Simulation summary

| Compound | System | Method | Remark | Result |
|---|---|---|---|---|
| CHCCHC on the (111) surface of nickel | - | rev-vdW-DF2 | - | shortest adsorbate-to-substrate C–Ni bond distance 1.84 angstrom; max. C-C bond length (adsorbate) 1.44 angstrom; carbon–hydrogen bond length in the adsorbate 1.10 angstrom |
| CH$_{3}$N(CH$_{2}$)CHCHN(CH$_{2}$)CH$_{2}$ adsorbed on Ni-terminated δ-Ni$_{2}$Si(100) (axes b < a < c) | - | rev-vdW-DF2 | - | shortest adsorbate-to-substrate C–Ni bond distance 2.00 angstrom; longest intra-adsorbate C-N bond length 1.45 angstrom; d_C–C of the adsorbed species 1.42 angstrom |
| Cr(CO)6 adsorbed on bare NiAl(110) | coverage 1.08 per nm², intact | rev-vdW-DF2 | at best metastable, as a reacted form is lower in r2SCAN+rVV10 | shortest C(adsorbate)-Ni(surface) bond length 1.84 angstrom |